Calculated properties

Tl2WBr6 (Fm-3m) by HSE06 → density of electronic states g(E) within roughly 0.2 eV on either side of the Fermi level 1.057 states/eV per atom